First-principles data

Task: estimate the RPBE//rev-vdW-DF2 result for the reaction iPr-amd* → CH3CH(CH3)NCCH3* + CH3CH(CH3)N* on Al/Cu-terminated θ-CuAl2(101) (iPr-amd: N,N'-diisopropylacetamidinate).
Answer: activation barrier relative to the adsorbed reactant 1.25 eV

Task: estimate the RPBE//rev-vdW-DF2 result for the reaction CoH(PF3)4* → Co(PF3)4* + H* on Co(0001) (remark: it probably has a faster way to split; the reactant is unbound in this method, so this means little).
Answer: activation barrier relative to the adsorbed reactant 0.99 eV

Task: estimate the RPBE//rev-vdW-DF2 result for the reaction Al(C2H5)(hfac)* → Al(hfac)* + C2H5* on Al/Cu-terminated η2-CuAl(001) (axes b < c < a) (hfac: hexafluoroacetylacetonate).
Answer: activation barrier relative to the adsorbed reactant 1.72 eV

Task: estimate the RPBE//rev-vdW-DF2 result for the reaction Ni(dmap)2* → Ni(CH3N(CH3)CH2C(CH3)O)(dmap)* + H* on Ni/Si-terminated NiSi(111) precovered with 5.2 Cl per nm² (1.54 nm² cell, dmap: 1-dimethylamino-2-propoxide) (remark: the layer rearranges into a higher form than its reference, and a lower one may exist; the search may have missed a lower arrangement of the layer; the reactant is unbound in this method, so this means little).
Answer: activation barrier relative to the adsorbed reactant 1.48 eV

Task: estimate the r2SCAN+rVV10//rev-vdW-DF2 result for the reaction Ni(CH2CHCH2)(Cp)* → Ni(cyclo[CCHCHCHCH])(CH2CHCH2)* + H* on Si-terminated NiSi2(111) precovered with 5.2 CH3 per nm² (supercell area of 1.15 nm²) (remark: the same calculation in rev-vdW-DF2 missed its lab check on clean surfaces' barriers; only an estimate, as no saddle converged).
Answer: activation barrier relative to the adsorbed reactant 0.91 eV, apparent activation barrier, referenced to the gas-phase reactant -0.01 eV and transition-state destabilization relative to the clean surface, both energies referenced to the gas (positive = less stable) 0.83 eV

Task: estimate the optB88-vdW//rev-vdW-DF2 result for the reaction MoO2NBr* → MoO2Br* + N* on Mo/N-terminated β-Mo2N(001) (remark: the same calculation in rev-vdW-DF2 missed its lab check).
Answer: activation barrier relative to the adsorbed reactant 0.88 eV

Q: What does RPBE//rev-vdW-DF2 give for the dissociation of adsorbed SiH₃CH₃ into adsorbed CH₃ and SiH₃ on Si-terminated TaSi₂(101̄2) with 7.9 preadsorbed Br atoms per nm² (supercell area of 1.53 nm²) (remark: the surface itself rearranges; an adsorbed state may be short-lived; the layer has a lower arrangement that the search missed; the layer rearranges into a higher form than its reference, and a lower one may exist; may include a further rebuilding of the surface; the reactant is unbound in this method, so this means little)?
A: The activation barrier relative to the adsorbed reactant is 4.92 eV.

Q: What does rev-vdW-DF2 give for surface Rh(CH₂CHCH₂)(CO)₂ splitting into Rh(CH₂CHCH₂)(CO) and CO, all adsorbed, on Al/Rh-terminated RhAl(110) precovered with 5.9 CH₃ per nm² (supercell area of 1.01 nm²) (remark: this method missed its lab check on clean surfaces' barriers; the saddle has no imaginary mode on a rigid slab)?
A: The activation barrier relative to the adsorbed reactant is 0.36 eV, the apparent activation barrier, referenced to the gas-phase reactant is -1.81 eV and the transition-state destabilization relative to the clean surface, both energies referenced to the gas (positive = less stable) is 0.87 eV.

Task: estimate the RPBE//rev-vdW-DF2 result for the CH₃C(O)CHC(CH₂)O elimination step Ir(CH₃C(O)CHC(CH₂)O)(acac)2* ⟶ Ir(acac)2* + CH₃C(O)CHC(CH₂)O* on an Ir(100) slab (acac: acetylacetonate) (remark: the barrier may be too low, as DFT didn't follow the whole path).
Answer: activation barrier relative to the adsorbed reactant 0.25 eV

Q: What does rev-vdW-DF2 give for the reaction Ni(Me-amd)2* → Ni(Me-amd)* + Me-amd* on Al/Ni-terminated NiAl(110) precovered with 11.0 H per nm² (1.64 nm² cell, Me-amd: N,N'-dimethylacetamidinate) (remark: this method missed its lab check on clean surfaces' barriers; the barrier may be far too high, as the path may not begin at the reactant's lowest pose)?
A: The activation barrier relative to the adsorbed reactant is 1.33 eV and the apparent activation barrier, referenced to the gas-phase reactant is -2.00 eV.

Task: estimate the RPBE//rev-vdW-DF2 result for the reaction CH3* → CH2* + H* on Si-terminated C54-TiSi2(111) precovered with 10.3 CH3 per nm² (supercell area of 1.36 nm²) (remark: the surface itself rearranges; the layer rearranges into a lower form than its reference; the layer has a lower arrangement that the search missed; counts from the reactant's rearranged layer; may include a further rebuilding of the surface).
Answer: activation barrier relative to the adsorbed reactant 0.95 eV

Q: What does r2SCAN+rVV10//rev-vdW-DF2 give for dissociation of adsorbed AlH₂ into AlH* and H* on Al-terminated Ni₂Al₃(101̄1) (remark: the same calculation in rev-vdW-DF2 missed its lab check)?
A: The activation barrier relative to the adsorbed reactant is 0.28 eV.